Computed values

With r2SCAN ΔSCF, we obtain for the metal atom (of those within 4 Å) whose 1s level changes most at an O vacancy (charge +2) in InGaZnO4 in a low-density amorphous state at 5.24 g/cm³ (remark: not checked against measurements; a learned potential made the glass; without the cell's charged background, about 0.2 eV higher per unit of positive charge; some sites include a lasting rearrangement of the glass) a mean Ga 2p core-level binding-energy shift over 8 Ga sites (relative to the Ga mean in the defect-free film) of 0.50 eV, a lowest shift in Ga 2p core-electron binding energy (ΔCEBE) among 8 gallium sites, measured from the gallium mean in the defect-free film of -0.56 eV and a Ga 2p core-level shift (CLS) from the mean Ga 2p BE of the defect-free film, maximum across the 8 sites that are Ga of 1.62 eV.
Calculations on a Ga atom (bonded to 5 O; to 4 O without the defect; 3.80 Å from the defect) at interstitial H (charge -1; as H on metal; nearest metals Zn at 1.8 Å, In at 1.9 Å, Ga at 2.9 Å, Zn at 2.9 Å and In at 3.1 Å) in amorphous phase of In-Ga-Zn-O with 1:4:1 cation stoichiometry with r2SCAN (remark: such values missed their lab check; a learned potential made the glass; usually not the lowest form at this charge) yield a C_Q (e²qQ/h) of ⁷¹Ga of 21.4 MHz and an asymmetry parameter η of the electric field gradient tensor of 0.65.
Calculations on a GaInS2Se monolayer of the α-In2Se3 structure type, stacked S-Ga-Se-In-S upward from the bottom (the polar form is the one with its fourfold metal below, lowest form kept from a search in a 1×1 cell, on the polar form's lattice, space group P3m1) with r2SCAN+rVV10 (remark: not checked against measurements; only roughly relaxed, and may have returned to the polar or another known form) yield an energy measured from that of the polar configuration of -2.00 meV per 5-atom cell, a magnitude of ΔV across it of 1.53 V and a thickness between the outermost atomic planes of 6.28 Å.
With HSE06 on r2SCAN geometries, we obtain for heavily Ga-doped diamond (Fd-3m, doping concentration 5.5 × 10²¹ cm⁻³, 3.12% of C lattice sites) (periodic dopants in the neutral charge state, lattice vectors of the r2SCAN-relaxed undoped host, spin-orbit effects omitted) (remark: not checked against measurements; its carriers are neither clearly free nor bound; the valence band edge is ill-defined) a centroid of the Ga p resonance in the valence band relative to E_VBM of -0.23 eV, a bottom of the Ga p level in the valence band (above the valence band edge) of -0.55 eV, an upper bound of the Ga p resonance in the valence band relative to the VBM of -0.03 eV, a Ga p level filling (valence band) of 100 % and a share on Ga of the Ga p level in the valence band of 26 %.
Calculations on a top Ga atom (originally bonded to 3 O) carrying 1 acnac (the surface has 1 H on its O atoms; acnac = 4-iminopent-2-en-2-olate) on clean β-Ga2O3(010) (surface unit cell of 1.37 nm²) with r2SCAN+rVV10 (remark: the surface is metastable, as it has a lower form) yield a total Bader charge of the ligands of -0.50 e, a displacement of the Ga atom toward the vacuum of 0.38 Å and a number of surface bonds retained by the Ga atom of 2.
Calculations on an ordered monolayer of the alkyne C8H6 (R-C≡CH → RCC* + ½ H2, R = phenyl) on bare Al(111) substrate (surface density 3.63 molecules per nm², 1 in each cell) with rev-vdW-DF2 (remark: this kind of calculation missed its lab check) yield a monolayer thickness (top atom of the uncoated surface to top atom of the molecules, excluding H) of 5.8 Å.
Calculations on layered hexagonal ZnS alloyed with Cd (50% of the cation sublattice), flat layers imposed (σ = 0, single SQS configuration, Zn24Cd24S48) with r2SCAN+rVV10 yield an effective CN of Zn of 3.4, a mean bond length around Zn of 2.336 Å, an effective CN of Cd of 4.3, a mean bond length around Cd of 2.569 Å, an effective CN of S of 3.6 and a mean bond length around S of 2.433 Å.
Calculations on zinc blende ZnO with La on 4.17% of the cation sites and compensating vacancies on 2.08% of the cation sites (stress-free, one quasi-random Zn45La2O48 cell) with PBEsol (remark: not checked against measurements) yield an energy relative to the wurtzite phase of 13.4 meV per formula unit.
Calculations on SiH3Cl adsorbed on an IrSi(011) slab (axes b < a < c), Si-terminated and precovered with 7.6 Si per nm² (1.57 nm² surface supercell) with optB88-vdW//rev-vdW-DF2 (remark: the same calculation in rev-vdW-DF2 missed its lab check on clean surfaces; an adsorbed state may be short-lived) yield a ΔΔE_ads vs. clean surface (positive = weaker binding) of -0.02 eV.
With LAK with a full core hole on r2SCAN geometries, we obtain for an O atom (of a hydroxyl; neighbours In at 2.22 Å (which has 6 O), In at 2.24 Å (7 O), In at 2.35 Å (6 O); H at 0.984 Å; 0.98 Å from the defect) at interstitial H (charge +1; as a hydroxyl; nearest metals Ga at 2.4 Å, In at 2.6 Å, In at 2.7 Å, In at 2.9 Å and Ga at 3.1 Å) in amorphous In-Ga oxide (In:Ga = 1:2) (remark: such values missed their lab check; a learned potential made the glass) an E_onset(with defect) − E_onset(without defect) for the same atom's O K-edge absorption of 1.80 eV and an E_centroid(with defect) − E_centroid(without defect) for the same atom's O K-edge absorption of 0.93 eV.
With HSE06 on r2SCAN geometries, we obtain for an O atom (bonded to 2 In and 1 Zn at 1.92 to 2.12 Å) in amorphous indium zinc oxide with an atomic In:Zn ratio of 1:1 (quenched, defect-free, sample ID 6) (remark: such values missed their lab check; a learned potential made the glass) a ¹⁷O quadrupolar coupling constant C_Q of 4.00 MHz.
Calculations on CH2N(CH2)CH2CH2N adsorbed on Al-terminated Ni2Al3(10-11) with r2SCAN+rVV10//rev-vdW-DF2 (remark: the same calculation in rev-vdW-DF2 missed its lab check) yield a formation energy taking CH4(g), NH3(g) and H2(g) as reference states of 2.29 eV.
With HSE06 on r2SCAN geometries, we obtain for a Zn atom (neighbours O at 1.89, 1.94, 1.97 and 2.22 Å; nearest metal Zn at 2.92 Å; 6.52 Å from the defect) at an O vacancy holding one H (charge 0; as H on metal; the missing O was bonded to 2 Ga and 1 Zn; nearest metals Ga at 1.7 Å, Zn at 2.0 Å, Ga at 2.9 Å, Zn at 3.0 Å and Zn at 3.3 Å) in amorphous gallium zinc oxide with an atomic Ga:Zn ratio of 1:5 (remark: a learned potential made the glass; it may ionize in a larger cell; this form is never the stable one in HSE06) a spin-up minus spin-down s-electron count in the atomic PAW sphere of 0.004 electrons, a p spin population ρ_p inside the atom's PAW sphere of 0.002 electrons and an on-site d spin population (PAW sphere) of 0.001 electrons.
Calculations on an O atom (bonded to 1 In and 2 Ga; 3.21 Å from the defect) at an O vacancy (charge 0; the missing O was bonded to 2 In and 2 Ga; nearest metals Ga at 1.7 Å, In at 2.3 Å, Ga at 2.4 Å, In at 2.5 Å and Ga at 3.5 Å) in amorphous In-Ga oxide (In:Ga = 3:1) with r2SCAN (remark: not checked against measurements; a learned potential made the glass; the structure isn't a minimum in HSE06; it may ionize in a larger cell; with the core hole its sign may differ) yield an O 1s binding energy shift in the initial-state approximation, relative to the O mean in the pristine film of -0.09 eV and an initial-state O 1s core-level shift (CLS) from the same atom's binding energy in the pristine structure of -0.19 eV.
With PBEsol, we obtain for perovskite CaTiO3 with 2 Nd for Ca and 1 Ca vacancy in 8 formula units (lowest arrangement found, stress-free, space group Pmm2, pseudocubic axes a ≤ b ≤ c) (remark: not checked against measurements; the perovskite cell's tilts and polarity may come from its cation order; includes local shifts around the defects) a site-averaged Ti polar displacement δ_a of 0.000 Å, an average b-axis polar displacement of titanium atoms of 0.000 Å and an average polar displacement of Ti along c of 0.146 Å.
With r2SCAN+rVV10//rev-vdW-DF2, we obtain for adsorbed AlH(CH3) on the Al-terminated (001) surface of θ-CuAl2 with a 1-dimethylamino-2-propoxide (dmap) precoverage of 2.2 per nm² (1.83 nm² cell, dmap: 1-dimethylamino-2-propoxide) (remark: the same calculation in rev-vdW-DF2 missed its lab check on clean surfaces; the surface itself rearranges; the clean surface's cell may differ in width) a ΔΔE_ads vs. clean surface (positive = weaker binding) of -0.17 eV.
Calculations on a nearest-neighbor N(O)–Va(O) pair in hexagonal La2O3 (charge 0, spin 1/2, on the O site with 6 La at a mean 2.73 Å and the O site with 4 La at a mean 2.39 Å, about Cs symmetry, nucleus: La with 6 O at 2.30 to 2.74 Å, 5.66 Å from the atom with the most spin) with HSE06 yield a net spin within the atom's Voronoi cell of 0.109 electrons, a site-projected net spin of s character (PAW sphere) of 0.002 electrons, a p contribution to the site's PAW-sphere spin magnetisation of 0.008 electrons, an integrated d spin density inside the atomic PAW sphere of 0.013 electrons and a f-projected spin magnetization within the atom's PAW sphere of 0.005 electrons.
With r2SCAN ΔSCF, we obtain for a Te(As) center in CuAu-type In0.5Ga0.5As (In and Ga in alternate (001) planes (the real alloy is mostly random), charge +1, atom: In with 3 As at 2.60 to 2.61 Å and 1 Te at 2.85 Å, 2.9 Å from the defect) (remark: such values missed their lab check, which had only other elements; one k-point can split like atoms by about 0.3 eV) an E_B(In 3d) − E_B(In 3d, perfect crystal) of 0.43 eV, an In 3d BE shift due to initial-state effects, relative to the perfect lattice of 0.43 eV and a screening contribution to the In 3d binding-energy shift with respect to the pristine crystal of 0.00 eV.
Calculations on an O atom (bonded to 2 Ga and 1 Zn; 2.78 Å from the defect) at an O vacancy holding one H (charge -1; as H on metal; the missing O was bonded to 2 Ga and 1 Zn; nearest metals Ga at 1.8 Å, Ga at 1.8 Å, Zn at 2.4 Å, Zn at 3.0 Å and Zn at 3.3 Å) in amorphous gallium zinc oxide with an atomic Ga:Zn ratio of 1:1 with LAK on r2SCAN geometries (remark: such values missed their lab check; a learned potential made the glass; metals trap two of the electrons) yield a ¹⁷O quadrupolar coupling constant C_Q of 5.07 MHz.
With HSE06, we obtain for interstitially incorporated H close to where the SiO2 film meets the 4H-SiC(1-100) substrate (1.8 Å into the 4H-SiC from interface 2, bonded to 1 Si at charge +1, bonded to 1 Si at charge -1) (remark: one site in one model; involves a charge that breaks a bond of the interface's own; the defect moves or rebonds away from this site) a M_tot (spin) for charge state -1 of 0.00 Bohr magnetons, a d_min of the H atom (bond to Si, q = -1) of 1.435 Å and an intrinsic atomic orbital (IAO) partial charge of H in charge state -1 of -0.13 e.
With harmonic transition-state theory on RPBE//rev-vdW-DF2, we obtain for CH_ads → C_ads + H_ads on Rh(211) (C precoverage = 5.6 nm⁻²) (1.07 nm² surface supercell) (remark: the layer rearranges into a lower form than its reference; the layer has a lower arrangement that the search missed; the surface itself rearranges; counts from the reactant's rearranged layer) a log₁₀ of the forward rate constant k_f (s⁻¹) at 200 °C of 1.6, a log₁₀ of the forward rate constant k_f (s⁻¹) at 300 °C of 3.6, a log₁₀ of the forward rate constant k_f (s⁻¹) at 400 °C of 5.1 and a common logarithm of the rate constant of the back reaction in s⁻¹ per site, at 300 °C and unit coverages of 7.5.
Calculations on the reaction SiH3* → SiH2* + H* (decomposition of an adsorbed fragment; the group's H moves to a surface Ga atom that is three or more bonds from its site, and its Si atom bonds to a surface N atom that is two bonds from its site) at two bonded surface atoms (Ga-H and N-SiH3) on otherwise bare GaN(10-10) (surface cell area 1.32 nm²) with transition-state theory on r2SCAN+rVV10 (remark: this method missed its lab check on barriers) yield a decadic logarithm of the kinetic constant for passing over the barrier, k in s⁻¹, at 700 °C of 5.7, a decadic logarithm of the kinetic constant for passing over the barrier, k in s⁻¹, at 900 °C of 6.8 and a decadic logarithm of the kinetic constant for passing over the barrier, k in s⁻¹, at 1100 °C of 7.6.
With HSE06-D3(BJ)//r2SCAN+rVV10, we obtain for the reaction O-H* + SiH2(NEt2)2 → O-SiH2(NEt2)* + HNEt2 (first ligand exchange) on m-ZrO2(-111) surface hydroxylated with 4.5 bridge-bonded OH per nm² (surface cell area 1.33 nm²) (remark: r2SCAN+rVV10 missed its lab check on barriers; a higher saddle may lie on the way; the path ends above the lowest product, and the step's own rise may be far lower) an overall kinetic barrier for reaction and desorption (largest cumulative climb between any state and a later one) of 1.50 eV.
Calculations on a nearest-neighbor Si(Hf)–Zr(Hf) pair in monoclinic HfO2 (P21/c, no. 14) (charge +1, spin 1/2, about C1 symmetry, nucleus: Hf with 7 O at 2.05 to 2.23 Å, 2.18 Å from the atom with the most spin) with DD-PBE0 on HSE06 geometries (remark: the isotropic part lacks core polarization) yield an isotropic hyperfine coupling constant of ¹⁷⁷Hf of -8.51 MHz and an axial part (A∥ − A_iso)/2 of the ¹⁷⁷Hf hyperfine tensor of 0.27 MHz.